Calculated properties

Formula  System  Theory  Remark  Result
8-layer stack of H-MoTe2 in AbA BcB CaC AbA BcB CaC AbA BcB stacking  stacking listed bottom to top, anions in uppercase  HSE06 on r2SCAN+rVV10 geometries  not checked against measurements  CBM weight on layer 3 from the bottom 23 %; CBM weight on layer 4 from the bottom 8 %; CBM weight on layer 5 from the bottom 2 %; CBM weight on layer 6 from the bottom 0.00 %; CBM weight on layer 7 from the bottom 0.00 %; CBM weight on layer 8 from the bottom 0.00 %
bare monoclinic ZrO2(-111)  O atom (in HO2; bonded to H and O, and to Zr of the surface) of reacted H2O2 (split into HO2 (on Zr) and H (on O)), coverage 0.75 per nm²  PBEsol ΔSCF on r2SCAN+rVV10 geometries  its lab check passed, but had no case like this; other products may be lower; less sure, as electrons probably drifted into a level that the hole pulls down  O 1s core ionization energy (relative to the vacuum level of the surface with no adsorbate, calibrated using one experimental peak) 538.57 eV; O 1s chemical shift referenced to the substrate's own O 1s line 3.23 eV